| formula | space group | system | theory | remark | result |
|---|---|---|---|---|---|
| CsI$_2$ | C2/m | +6.75% shear strain between [010] and [100] | DFT-PBEsol | - | strain energy 1.771 meV per atom; shearing stress 0.163 GPa |
| HgMg$_2$S$_5$Zn$_2$ | I$\bar{4}$m2 | at 1.5 GPa | TASK | - | calculated bandgap 2.81 eV |
| TlGaSSe | P63mc | - | PET-MAD-S 1.6+D3(BJ) (machine-learned potential) | - | lowest zone-center optical phonon frequency (negative if imaginary) 18.54 cm-1 |
| SrMgPd2Zn2 | P-3m1 | - | PET-OMat-S (machine-learned potential) | - | elastic modulus C$_{44}$ 19.79 GPa; ν (Hill average) 0.318; longitudinal wave velocity of the polycrystalline aggregate 3.711 km s⁻¹; transverse acoustic velocity v$_T$ in polycrystalline form 1.916 km s⁻¹; θ$_D$ from elastic constants 232.7 K |
| SbSc$_3$ | Pm$\bar{3}$n | - | PET-MAD-S 1.6 (machine-learned potential) | - | formation energy per atom -0.51 eV/atom |
| GeMn$_2$ | P6$_3$/mmc | -1% biaxial strain in the (0001) plane | SevenNet-0 (machine-learned potential) | - | strain energy 1.980 meV per atom; average in-plane stress (tensile positive) -2.516 GPa |
| CaGa$_2$N$_4$Si | I$\bar{4}$2m | at 3 GPa | DFT-PBEsol | - | lowest zone-center optical phonon frequency (negative if imaginary) 193.6 cm-1; average high-frequency dielectric constant 5.852; static refractive index n(0) averaged over directions 2.419; optical anisotropy Δn (n$_e$ − n$_o$) -0.054 |
| AsO$_5$Ta | P4/nmm | - | DFT-PBEsol | without LO-TO splitting | highest optical phonon frequency at Γ 985 cm-1 |
| Hf2PbC | P63/mmc | +0.75% biaxial strain in the (0001) plane | DFT-HSE06 | - | average volume per atom 18.1 A^3/atom |
| CGaK | P6$_3$/mmc | - | HSEsol | - | calculated bandgap 0.73 eV |
| Al$_2$InN$_4$Sc | P$\bar{4}$m2 | at 2.5 GPa | PBEsol on HSE06 bands + SOC | - | mean mobility of electrons over crystal directions at 300 K 692.2 cm²/Vs; μ$_n$ (⊥ c, T = 300 K) 675.9 cm²/Vs; c-axis electron mobility at 300 K 724.7 cm²/Vs; p-type carrier mobility at 300 K (orientational average) 33.01 cm²/Vs; in-plane (ab) hole mobility at 300 K 38.19 cm²/Vs; c-axis hole mobility at 300 K 22.64 cm²/Vs |
| Bi$_2$SSc$_3$ | Immm | - | DFT-r2SCAN | - | calculated bandgap 0.00 eV |